First-principles data

| formula | case | method | remark | thermodynamic transition level ε(+1/0) relative to the β-Ga₂O₃ VBM [eV] |
|---|---|---|---|---|
| V_O–2F complex near the a-Al₂O₃/β-Ga₂O₃(-201) interface | 0.7 Å into the a-Al₂O₃ from interface 2 | hybrid DFT (HSE06) | one site in one model; the glass itself may hold the carrier; includes a wider rearrangement of the stack; this method missed its lab check | 0.98 |